PET-OMAD-S (machine-learned potential) gives InPd2Ge (space group Pmn2_1) a polycrystalline shear modulus in the Voigt-Reuss-Hill approximation of 37.50 GPa, a Young's modulus E in the Hill approximation of 101.9 GPa, an isotropic Poisson ratio (VRH) of 0.359, an isotropic aggregate VP of 4.185 km/s, a transverse wave speed cT in a polycrystalline solid of 1.964 km/s and a Debye temperature ΘD from the average sound velocity of 255.5 K. PBEsol predicts that NiPtCoMn (space group Pmm2) has a cell volume per atom of 12 Å³/atom. MACE-MPA-0 (machine-learned potential) gives wurtzite GaAs (space group P63mc) (-1% biaxial strain in the (10-10) plane) an E(ε) − E(0) of 1.942 meV/atom and an average in-plane stress (tensile positive) of -1.333 GPa. PBEsol+D3(BJ) predicts that Zn3Mg2O5 (space group Cm) (remark: doubtful: it includes the strain energy of another functional's geometry) has a heat of formation of -2.1 eV atom⁻¹. LDA gives Fe5Mn (space group P-3m1) (-1.5% biaxial strain in the (0001) plane) a net magnetic moment μ of 1.8 Bohr magnetons per atom. PBE+U gives MnCu2F4 (space group P4_122) a lattice constant a of 6.916 Å and a cell length c of 8.846 Å. PBEsol predicts that K10N3I (space group P-6m2) (+1.2% uniaxial strain along [0001]) has a cell volume per atom of 37 Å³/atom. MACE-MPA-0 (machine-learned potential) gives BiRuSc2O6 (space group R3) a cell volume per atom of 13 Å³/atom. PBE predicts that Sn6Fe6Sc (space group P6/mmm) has a net magnetic moment μ of 1.0 Bohr magnetons per atom. PBE predicts that Al2NP (space group P3m1) (-1.5% biaxial strain in the (0001) plane) has an E(ε) − E(0) of 4.619 meV/atom and an average in-plane stress (tensile positive) of -3.285 GPa. PBEsol+U gives ZnIn2Se4 (space group Fmm2) (remark: doubtful: it includes the strain energy of another functional's geometry) an energy relative to the ordered I-4 structure of 1.507 meV/atom. PBEsol predicts that K3SbCl6 (space group Fm-3m) has a calculated direct band gap of 3.268 eV.